The reaction Mo(PhEt)2 → C16H19Mo* + H* (by C-H scission; Mo(PhEt)2 = bis(ethylbenzene)molybdenum) at a full inhibitor layer of ethanol (bound by EtOH → C2H5O* + ½ H2; 5.9 per nm²), less one molecule per cell, on pristine Mo(110) (10 Pa gas pressure, 1.54 nm² cell) was studied in transition-state theory on optB88-vdW//r2SCAN+rVV10 (remark: not checked against measurements; an unconfirmed saddle; the inhibitors move aside, over an unknown barrier; the reference layer relaxed to a lower form; with estimated vibrations), where its activation energy of the reaction from the adsorbed state, from the local Arrhenius slope at 250 °C equals 0.91 eV, its log10(k/s⁻¹) from the adsorbed state at 250 °C equals 3.7, its log10(k_−1/s⁻¹) for the reverse step at 250 °C equals 2.3 and its log10 γ (γ = reaction probability per collision) at 250 °C equals -6.9. Within transition-state theory on optB88-vdW//r2SCAN+rVV10, the reaction [C2H5O]* + MoO2Cl2 → Cl* + [C2H5O]MoO2Cl at a full inhibitor layer of ethanol (bound by EtOH + OH* → C2H5O* + H2O; 4.7 per nm²) on amorphous Ta2O5 with 4.7 OH/nm² (10 Pa gas pressure, 1.27 nm² cell) (remark: not checked against measurements; from a constrained structure, not a true saddle; one patch of a glass that a learned potential made; the products lie above the transition state; the slab has a lower form; with estimated vibrations) is found to have an activation energy of the reaction from the adsorbed state, from the local Arrhenius slope at 400 °C of 0.31 eV, a log10(k/s⁻¹) from the adsorbed state at 400 °C of 10.9 and a log10 γ (γ = reaction probability per collision) at 400 °C of -1.3. Within transition-state theory on rev-vdW-DF2//r2SCAN+rVV10, the reaction [C6H6N]* + HfCl4 → Cl* + [C6H6N]HfCl3 at a full inhibitor layer of aniline (bound by aniline → C6H6N* + H*; 4.5 per nm²) on clean C54-TiSi2(001) surface (10 Pa gas pressure, 1.57 nm² cell) (remark: not checked against measurements; from a constrained structure, not a true saddle; the slab has a lower form; with estimated vibrations) is found to have an activation energy of the reaction from the adsorbed state, from the local Arrhenius slope at 250 °C of 1.65 eV, a log10(k/s⁻¹) from the adsorbed state at 250 °C of -2.8 and a log10 γ (γ = reaction probability per collision) at 250 °C of -18.6. Within transition-state theory on optB88-vdW//r2SCAN+rVV10, the reaction O-H* + MoCl5 → O-MoCl4* + HCl on monoclinic ZrO2(-111), hydroxylated (4.5 bridging OH per nm²) (10 Pa gas pressure, 1.33 nm² cell) (remark: r2SCAN+rVV10 missed its lab check on sticking probabilities; a lower path may exist; includes a rearrangement of the surface; with estimated vibrations) is found to have an activation energy of the reaction from the adsorbed state, from the local Arrhenius slope at 250 °C of 1.10 eV and a log10(k/s⁻¹) from the adsorbed state at 250 °C of 2.3. Within transition-state theory on HSE06-D3(BJ)//r2SCAN+rVV10, the reaction O-H* + CoCp2 → O-Co(C5H5)* + CpH (CoCp2 = bis(cyclopentadienyl)cobalt) on methylated amorphous SiO2 with 2.8 Si-CH3/nm² and 1.4 OH/nm² (model of SiOCH) (10 Pa gas pressure, 1.45 nm² cell) (remark: r2SCAN+rVV10 missed its lab check on sticking probabilities; a spin crossing wasn't calculated; its electronic state is in doubt; one patch of a glass that a learned potential made; the slab may have a lower form) is found to have an activation energy of the reaction from the adsorbed state, from the local Arrhenius slope at 250 °C of 1.05 eV, a log10(k/s⁻¹) from the adsorbed state at 250 °C of 2.8, a log10(k_−1/s⁻¹) for the reverse step at 250 °C of 8.3 and a log10 γ (γ = reaction probability per collision) at 250 °C of -8.3. The reaction Ru(tmm)(CO)3 → C7H5O3Ru* + H* (by C-H scission; Ru(tmm)(CO)3 = tricarbonyl(trimethylenemethane)ruthenium) at a full inhibitor layer of pentanenitrile (bound by BuCN → C5H8N* + ½ H2; 2.5 per nm²), less one molecule per cell, on pristine Ru(0001) (10 Pa gas pressure, 1.57 nm² cell) was studied in transition-state theory on optB88-vdW//r2SCAN+rVV10 (remark: not checked against measurements; with estimated vibrations), where its activation energy of the reaction from the adsorbed state, from the local Arrhenius slope at 250 °C equals 0.51 eV, its log10(k/s⁻¹) from the adsorbed state at 250 °C equals 8.2, its log10(k_−1/s⁻¹) for the reverse step at 250 °C equals 8.7 and its log10 γ (γ = reaction probability per collision) at 250 °C equals 0.0. The reaction Ru(tmm)(CO)3 → Ru(tmm)(CO)2* + CO (Ru(tmm)(CO)3 = tricarbonyl(trimethylenemethane)ruthenium) on amorphous Si3N4 slab terminated by F (4.3 per nm²) and NH (4.3 per nm²) (10 Pa gas pressure, 1.16 nm² cell) was studied in transition-state theory on HSE06-D3(BJ)//r2SCAN+rVV10 (remark: r2SCAN+rVV10 missed its lab check on sticking probabilities; its edge-sharing tetrahedra may be unusually reactive; one patch of a glass that a learned potential made; the slab has a lower form; with estimated vibrations), where its activation energy of the reaction from the adsorbed state, from the local Arrhenius slope at 250 °C equals 1.97 eV, its log10(k/s⁻¹) from the adsorbed state at 250 °C equals -5.7, its log10(k_−1/s⁻¹) for the reverse step at 250 °C equals 5.8 and its log10 γ (γ = reaction probability per collision) at 250 °C equals -16.5. Within transition-state theory on HSE06-D3(BJ)//r2SCAN+rVV10, the reaction O-H* + Hf(MeCp)2Me2 → O-Hf(MeCp)2Me* + CH4 (Hf(MeCp)2Me2 = dimethylbis(methylcyclopentadienyl)hafnium) at a full inhibitor layer of butanethiol (bound by BuSH + OH* → C4H9S* + H2O; 3.3 per nm²), less one molecule per cell, on amorphous HfO2 with 6.7 OH/nm² (10 Pa gas pressure, 1.19 nm² cell) (remark: not checked against measurements; one patch of a glass that a learned potential made; with estimated vibrations) is found to have an activation energy of the reaction from the adsorbed state, from the local Arrhenius slope at 250 °C of 0.40 eV, a log10(k/s⁻¹) from the adsorbed state at 250 °C of 7.9, a log10(k_−1/s⁻¹) for the reverse step at 250 °C of -10.5 and a log10 γ (γ = reaction probability per collision) at 250 °C of -2.1. Within transition-state theory on rev-vdW-DF2//r2SCAN+rVV10, the reaction N-H* + HfCl4 → N-HfCl3* + HCl on θ-TaN(0001), with a full layer of NH in the places of the next N (0.89 nm² cell, gas at 10 Pa) (remark: this method missed its lab check on sticking probabilities; its electronic state is in doubt) is found to have an activation energy of the reaction from the adsorbed state, from the local Arrhenius slope at 250 °C of 0.29 eV, a log10(k/s⁻¹) from the adsorbed state at 250 °C of 10.3, a log10(k_−1/s⁻¹) for the reverse step at 250 °C of 7.0 and a log10 γ (γ = reaction probability per collision) at 250 °C of 0.0. Within transition-state theory on r2SCAN+rVV10, the reaction Zr(NMe2)4 → C8H23N4Zr* + H* (by C-H scission; Zr(NMe2)4 = tetrakis(dimethylamido)zirconium) at a full inhibitor layer of bis(dimethylamino)dimethylsilane (bound by SiMe2(NMe2)2 → SiC4H12N* + C2H6N*; 1.3 per nm²), less one molecule per cell, on pristine W(110) (10 Pa gas pressure, 1.48 nm² cell) (remark: not checked against measurements; its electronic state is in doubt; with estimated vibrations) is found to have an activation energy of the reaction from the adsorbed state, from the local Arrhenius slope at 250 °C of 0.36 eV, a log10 of the prefactor of the reaction from the adsorbed state in s⁻¹ at 250 °C of 13.1 and a log10(k/s⁻¹) from the adsorbed state at 250 °C of 9.6. The reaction O-H* + SiMe3(OMe) → O-SiMe3* + MeOH (SiMe3(OMe) = methoxytrimethylsilane) on amorphous Al2O3 with 7.2 OH/nm² (10 Pa gas pressure, 1.11 nm² cell) was studied in transition-state theory on optB88-vdW//r2SCAN+rVV10 (remark: r2SCAN+rVV10 missed its lab check on sticking probabilities; crowded by its periodic images; one patch of a glass that a learned potential made; the slab has a lower form), where its activation energy of the reaction from the adsorbed state, from the local Arrhenius slope at 250 °C equals 1.31 eV, its log10(k/s⁻¹) from the adsorbed state at 250 °C equals 0.0, its log10(k_−1/s⁻¹) for the reverse step at 250 °C equals 6.5 and its log10 γ (γ = reaction probability per collision) at 250 °C equals -8.0. The reaction [C4H11O3Si]* + Ru(tmm)(CO)3 → [C4H11O3Si]Ru(tmm)(CO)2* + CO (Ru(tmm)(CO)3 = tricarbonyl(trimethylenemethane)ruthenium) at a full inhibitor layer of butyltrihydroxysilane (bound by Si(nBu)(OH)3 → SiC4H11O3* + ½ H2; 5.6 per nm²), less one molecule per cell, on pristine TiN(100) (10 Pa gas pressure, 1.78 nm² cell) was studied in transition-state theory on rev-vdW-DF2//r2SCAN+rVV10 (remark: not checked against measurements; from a constrained structure, not a true saddle; with estimated vibrations), where its activation energy of the reaction from the adsorbed state, from the local Arrhenius slope at 250 °C equals 4.29 eV, its log10(k/s⁻¹) from the adsorbed state at 250 °C equals -30.0 and its log10 γ (γ = reaction probability per collision) at 250 °C equals -43.4.